Computed values

Calculations on Al$_3$Ga$_2$Zn$_4$ (space group P3m1, trigonal) with r2SCAN meta-GGA yield a ρ × λ (worst axis) of 7.48 ×10⁻¹⁶ Ω m².

Calculations on NiCr2V3(PO4)6 (space group P1) with HSE06 hybrid DFT yield a computed E$_{gap}$ of 1.78 eV.

With r2SCAN meta-GGA, we obtain for GaBiAg$_2$S$_4$ (space group Pmn2$_1$, orthorhombic) an average net Bader charge per Ag atom of 0.43 e, an average net Bader charge per Bi atom of 1.33 e, an average net Bader charge per Ga atom of 1.32 e and an average net Bader charge per S atom of -0.88 e.

Calculations on Pt$_5$Ce (space group P6/mmm, hexagonal) with r2SCAN meta-GGA yield a highest spin moment in any atom-centred sphere of 0.87 Bohr magnetons.

Calculations on Ca5Al2Bi6 (space group Pbam) with r2SCAN+rVV10 yield a calcium 3d density of states at the Fermi energy per eV per calcium atom of 0.082, an aluminum 3p density of states at the Fermi energy per eV per aluminum atom of 0.029, a bismuth 6s density of states at the Fermi energy per eV per bismuth atom of 0.008 and a bismuth 6p density of states at the Fermi energy per eV per bismuth atom of 0.28.

With r2SCAN + SOC, we obtain for BS (space group P-3m1, trigonal) a hole-band spin splitting of 0.00 meV, a k-linear spin-splitting coefficient of the valence band of 0.00 eV Å, a conduction band spin-splitting energy of 0.00 meV and a k-linear conduction-band spin-splitting coefficient of 0.00 eV Å.

Calculations on IrCa$_3$N$_3$ (space group P6$_3$/m, hexagonal) with r2SCAN meta-GGA yield a DOS(E$_F$) of 0.48 per eV per atom.

Calculations on Rb$_3$AsO$_3$S (space group P2$_1$/m, monoclinic) with r2SCAN meta-GGA yield an average Bader volume of Rb of 27.0 Å³, an average Bader volume of As of 9.5 Å³, an average Bader volume of O of 18.6 Å³ and an average Bader volume of S of 36.4 Å³.

With r2SCAN meta-GGA, we obtain for CuAg$_2$KSe$_2$ (space group C2/m, monoclinic) an energy above hull (E$_{hull}$) of 27 meV atom⁻¹, a cohesive energy per atom of 3.09 eV per atom and a density of 5.81 g/cc.

Calculations on Ag3PbCl2F6 (space group C2/m) with r2SCAN meta-GGA yield a DOS(E$_F$) (with SOC) of 0.33 per eV per atom.

Calculations on Li2CoSi2O6 (space group Fdd2) with r2SCAN+U yield an average Bader volume of Li of 3.1 Å³, an average Bader volume of Co of 11.1 Å³, an average Bader volume of Si of 2.8 Å³ and an average Bader volume of O of 16.7 Å³.

Calculations on Ru$_5$W$_2$SiB$_2$ (space group P4/mbm, tetragonal) with r2SCAN meta-GGA yield a formation enthalpy of -0.40 eV per atom.